Simulation summary

1. MgMn4S3Se2 (R3m, no. 160): MACE-MPA-0 (machine-learned potential) (remark: not the ground state) polycrystalline shear modulus in the Voigt-Reuss-Hill approximation 11.59 GPa, polycrystalline Young's modulus (Hill) 31.77 GPa, elastic modulus C11 60.34 GPa, elastic modulus C12 32.95 GPa, elastic modulus C13 29.14 GPa, elastic modulus C33 65.76 GPa
2. Ba3Ga4Sn2 (C2/m, no. 12): SevenNet-l3i5 (machine-learned potential) polycrystalline shear modulus in the Voigt-Reuss-Hill approximation 14.43 GPa, polycrystalline Young's modulus (Hill) 38.01 GPa, Poisson's ratio (Hill) 0.317, aggregate compressional wave velocity V_P 3.154 km/s, speed of sound (shear waves, polycrystal) 1.632 km/s, Debye temperature from elastic wave velocities 172.0 K
3. Pb3CdBi (P21/m, no. 11): SevenNet-l3i5 (machine-learned potential) (remark: doubtful: it relaxed to a cell whose proportions differ from the given one's by over 8%) polycrystalline shear modulus in the Voigt-Reuss-Hill approximation 2.92 GPa, polycrystalline Young's modulus (Hill) 8.49 GPa, Poisson's ratio (Hill) 0.454, aggregate compressional wave velocity V_P 1.849 km/s, speed of sound (shear waves, polycrystal) 0.538 km/s, Debye temperature from elastic wave velocities 58.10 K
4. NaLi2IrH6 (P-3m1, no. 164): SevenNet-0 (machine-learned potential) polycrystalline shear modulus in the Voigt-Reuss-Hill approximation 7.70 GPa, polycrystalline Young's modulus (Hill) 19.42 GPa, elastic modulus C11 37.93 GPa, elastic modulus C12 11.25 GPa, elastic modulus C13 -1.21 GPa, elastic modulus C33 31.47 GPa
5. Cd2ZnS3 (P3m1): r²SCAN polycrystalline shear modulus in the Voigt-Reuss-Hill approximation 20.47 GPa, polycrystalline Young's modulus (Hill) 55.57 GPa, elastic modulus C11 94.99 GPa, elastic modulus C12 47.96 GPa, elastic modulus C13 45.90 GPa
6. ZrFe2Sb (P63/mmc, no. 194): PET-OMat-S (machine-learned potential) (remark: not the ground state) polycrystalline shear modulus in the Voigt-Reuss-Hill approximation 56.79 GPa, polycrystalline Young's modulus (Hill) 148.0 GPa, elastic modulus C11 214.6 GPa, elastic modulus C12 86.17 GPa, elastic modulus C13 80.15 GPa, elastic modulus C33 203.5 GPa
7. TiSn3S8 (P3m1, no. 156): SevenNet-l3i5+D3(BJ) (machine-learned potential) polycrystalline shear modulus in the Voigt-Reuss-Hill approximation 20.54 GPa, polycrystalline Young's modulus (Hill) 52.44 GPa, elastic modulus C11 123.5 GPa, elastic modulus C12 40.60 GPa, elastic modulus C13 13.54 GPa, elastic modulus C33 38.10 GPa
8. Y2IrCu3 (R-3m, no. 166): PET-OMat-S (machine-learned potential) polycrystalline shear modulus in the Voigt-Reuss-Hill approximation 38.17 GPa, polycrystalline Young's modulus (Hill) 102.6 GPa, elastic modulus C11 155.8 GPa, elastic modulus C12 94.86 GPa, elastic modulus C13 77.87 GPa, elastic modulus C33 177.6 GPa